Simulation summary

Q: What does SevenNet-l3i5 (machine-learned potential) give for V6NiP (space group P3) (remark: doubtful: it includes the strain energy of another functional's geometry)?
A: The heat of formation is -0.38 eV atom⁻¹.

Q: What does PET-OMat-S (machine-learned potential) give for Ti6Ir5 (space group Cmmm)?
A: The heat of formation is -0.76 eV atom⁻¹.

Q: What does DFT-LDA give for Ca2NH (space group R-3m) (remark: doubtful: it includes the strain energy of another functional's geometry)?
A: The heat of formation is -1.07 eV atom⁻¹.

Task: estimate the HSE06 hybrid DFT result for VMoC (space group P3m1) (remark: doubtful: it includes the strain energy of another functional's geometry).
Answer: heat of formation -0.40 eV atom⁻¹

Q: What does r2SCAN+D3(BJ) give for ZrW2MoSe5S3 (space group Pm)?
A: The heat of formation is -0.88 eV atom⁻¹.

Task: estimate the MS-B86bl result for BaIn6Al2 (space group P4/mmm).
Answer: heat of formation -0.10 eV atom⁻¹

Task: estimate the DFT-LDA result for Mg8LaAg4 (space group I4/mmm).
Answer: heat of formation -0.23 eV atom⁻¹

Task: estimate the mBEEF result for In2MnHf2S6 (space group C2/m) (remark: doubtful: it includes the strain energy of another functional's geometry).
Answer: heat of formation -1.17 eV atom⁻¹

Task: estimate the DFT (PBEsol) result for SrCa2Cu9 (space group C2/m) (remark: doubtful: it relaxed to a cell whose proportions differ from the given one's by over 8%).
Answer: heat of formation -0.07 eV atom⁻¹

Task: estimate the DFT (PBEsol) result for Y3Pt2Cd4 (space group C2/m).
Answer: heat of formation -0.67 eV atom⁻¹

Task: estimate the r2SCAN meta-GGA result for Co2PdSe4 (space group C2/m).
Answer: heat of formation -0.31 eV atom⁻¹

Q: What does SG4 give for Sr2PdIn2Sn4 (space group I4/mmm) (remark: doubtful: it includes the strain energy of another functional's geometry)?
A: The heat of formation is -0.49 eV atom⁻¹.

Q: What does TPSS give for LaFI2 (space group P63/mmc) (remark: doubtful: it includes the strain energy of another functional's geometry)?
A: The heat of formation is -2.54 eV atom⁻¹.

Task: estimate the MACE-MPA-0 (machine-learned potential) result for Ni7RuSi12 (space group C222).
Answer: heat of formation -0.24 eV atom⁻¹

Task: estimate the SevenNet-0 (machine-learned potential) result for LiCu3ZrSe4 (space group P-43m).
Answer: heat of formation -0.72 eV atom⁻¹

Task: estimate the DFT-LDA result for Al2TeSSe (space group Cc).
Answer: heat of formation -0.75 eV atom⁻¹